First-principles data

crystal; space group; system; functional; remark; result
monoclinic Ca4PBiBr2; No. 10; -; DFT (PBEsol); -; calculated lowest direct band-gap energy E_dir 0.599 eV
trigonal In3Ga5Se5S3; No. 156; under biaxial strain of -0.75% in the (0001) plane; DFT-LDA; -; "strain energy Es 0.913 meV/atom; average in-plane stress (tensile positive) -0.836 GPa"
tetragonal Pt5SnSi; No. 123; -; DFT (PBEsol); -; ρ(300 K) 17.1 μΩ-cm
Rb2LiAlF6; P-3m1; -2% biaxial strain in the (11-20) plane; HSE06 hybrid DFT; without LO-TO splitting; highest optical phonon frequency at Γ 716 cm-1